DFT results

r2SCAN run on hexagonal ScTiNi4Ga2 in P-6m2, #187 finished: unit cell dimension a = 4.010 Å, lattice constant c = 7.850 Å
r2SCAN run on tetragonal Sc2HfIr9 in P4/mmm, #123, platinum substituting for iridium (site 1 of 4), 1 out of 18 finished: unit cell dimension a = 3.931 Å, lattice constant c = 11.78 Å, average distance from the impurity site to the 12 nearest atoms = 2.785 Å, volumetric strain based on volume per atom = 0.195 %
r2SCAN run on hexagonal SrAuP in P6_3/mmc, #194, cadmium substituting for gold, 1 out of 8 finished: unit cell dimension a = 4.357 Å, lattice constant c = 8.566 Å, average distance from the impurity site to the 3 nearest atoms = 2.558 Å, volumetric strain based on volume per atom = 1.300 %
HSE06 run on MgCd3SSe3 in P1 finished: unit cell dimension a = 4.274 Å, unit cell dimension b = 7.382 Å, lattice constant c = 8.151 Å, crystallographic density Dx = 4.774 g/cm³, mean distance to the closest neighbouring atom = 2.569 Å, mean bond length at the S site for 4-fold coordination = 2.554 Å
r2SCAN run on monoclinic GaAl4P2As3 in Cm, #8, germanium substituting for aluminum (site 3 of 4), 1 out of 12 finished: unit cell dimension a = 13.13 Å, unit cell dimension b = 3.974 Å, lattice constant c = 9.658 Å, average distance from the impurity site to the 4 nearest atoms = 2.477 Å, volumetric strain based on volume per atom = 0.424 %
r2SCAN run on tetragonal Mg2AgGaTe4 in I-42m, #121, aluminum substituting for gallium, 1 out of 4 finished: unit cell dimension a = 6.434 Å, lattice constant c = 12.46 Å, average distance from the impurity site to the 4 nearest atoms = 2.631 Å, volumetric strain based on volume per atom = 0.079 %
r2SCAN+D3(BJ) run on monoclinic Sn4PtS5Se5 in Cm, #8 finished: unit cell dimension a = 22.74 Å, unit cell dimension b = 3.716 Å, lattice constant c = 8.808 Å, crystallographic density Dx = 5.654 g/cm³, mean distance to the closest neighbouring atom = 2.549 Å, β angle of the conventional unit cell = 104.8 deg
r2SCAN run on LiRhGa2 in Fm-3m, Pd substituting for Rh, 1 in 8 finished: unit cell dimension a = 6.017 Å, average distance from the impurity site to the 8 nearest atoms = 2.636 Å, volumetric strain based on volume per atom = 0.513 %